Simulation summary

GeSnO₃ [#221] / MACE-MPA-0 (machine-learned potential) / formation enthalpy -1.13 eV/atom
monoclinic Y₂O₃ [#12], +1.5% (010) biaxial strain / DFT-HSE06 / calculated VBM–CBM gap 5.53 eV; vs observed: unstrained Y2O3 (Ia-3): band gap = 5.6 eV (approximate)
LuCoPb [P63/mmc] / r²SCAN-L / density of states N(E) averaged over approximately EF ± 0.2 eV 0.654 states/eV per atom
Mg₂ZnCdO₄ [#1], ordered, space group P1 / rev-vdW-DF2 (remark: doubtful) / harmonic average of the effective mass of holes over crystal directions 1.302 m₀
Pb₂AlNbO₆ [#225] / DFT-r2SCAN (remark: doubtful) / average electron effective mass 0.67 m₀
smithsonite (ZnCO₃) / AM05 / calculated VBM–CBM gap 3.67 eV
InGaNSb [#156], under an applied pressure of 6 GPa / DFT-HSE06 / density of states N(E) averaged over approximately EF ± 0.2 eV 0.225 states/eV per atom
Ti5Si [Cmmm], at 5 GPa / DFT-r2SCAN / calculated density 4.757 g/cm³ / mean NN distance 2.704 Å / shortest distance between titanium and a neighbouring atom 2.703 Å
Mg5La [P4/mmm] / DFT-PBEsol / R(589 nm) 78.91 % / n(589 nm) 1.715 / 589 nm extinction coefficient 5.016 / n(193 nm) 0.286 / 193 nm extinction coefficient 1.388
C₁₄H₂₆NiO₆ [#2] / vdW-DF2 (remark: doubtful: it includes the strain energy of another functional's geometry) / formation enthalpy -0.43 eV/atom
CuAu2Sn4 [C2/m] / DFT-r2SCAN / mean atomic volume 22.5 Å³/atom
scheelite-type BaWO₄ [#88], strained +6.75% in shear between [001] and [110] / DFT-PBEsol / average electron effective mass 1.66 m₀